DFT results

1. Pt4Pd4Si3Ge (#107): SOGGA electronic DOS in a window of about ±0.4 eV centered on the Fermi energy 0.217 states/eV per atom, formation energy referenced to the P4/nmm phases of PdPtGe and PdPtSi 2.118 meV per atom
2. BaSr3Ni2H8 (Amm2): hybrid DFT (HSE06) formation energy referenced to the I4/mmm phases of Sr2NiH4 and Ba2NiH4 6.900 meV per atom
3. scheelite-type RbO4I (100), 9.0 Å film: DFT (PBEsol) E_vac − E_VBM 7.13 eV
4. YbRu2Si2 (I4/mmm), (100) surface, 6.2 Å film: DFT (r2SCAN) γ_surf 2.21 J/m^2
5. Ba2CdAsBi (Cmc21), (100) surface, 9.4 Å film: BLYP E_vac − E_VBM 3.07 eV
6. Co6W7 (10-11) (#166), 4.1 Å film: DFT (PBEsol) γ_surf 3.70 J/m^2
7. CuHfSc, film with its surfaces parallel to the (100) planes, about 8 Å thick: DFT (PBEsol) lattice parameter along the a axis 3.140 Å, lattice constant b 11.33 Å, mean nearest-neighbour distance 2.718 Å, thickness between the outermost atoms 6.122 Å
8. Au2In3, (0001) film, about 13 Å thick: hybrid DFT (HSE06) electronic DOS in a window of about ±0.2 eV centered on the Fermi energy 0.310 states/eV per atom
9. AlRuZr (#189): MS-B86bl electronic DOS in a window of about ±0.2 eV centered on the Fermi energy 0.730 states/eV per atom
10. Ga2SiO5 (#63): MACE-MPA-0 (machine-learned potential) formation energy per atom -2.25 eV/atom
11. Ca2NH (11-20) (#166), 10.6 Å film: hybrid DFT (HSE06) CBM depth below vacuum 1.31 eV
12. Ta2S3, film with its surfaces parallel to the (110) planes, about 11 Å thick, with V for the outermost Ta: DFT (r2SCAN) CBM depth below vacuum 3.42 eV
13. ZnRu4Ti3 (11-20) (#166), 4.3 Å film: DFT (r2SCAN) mean nearest-neighbour distance 2.471 Å, z_max − z_min of the slab's atomic positions 2.429 Å, shortest nearest-neighbor distance 2.406 Å
14. beta-Po, C_i⁰, 32-atom cell: DFT (r2SCAN) electronic DOS in a window of about ±0.4 eV centered on the Fermi energy 0.580 states/eV per atom
15. ScSbSe (P4/nmm): DFT (LDA) (remark: doubtful: it includes the strain energy of another functional's geometry) formation energy per atom -1.17 eV/atom
16. Al6AuAg7 (#38): EAM (force field) (remark: doubtful: the cell and its end members may not have kept one structure) formation energy referenced to the I4/mmm phases of Au4Al3 and Ag4Al3 -1.294 meV per atom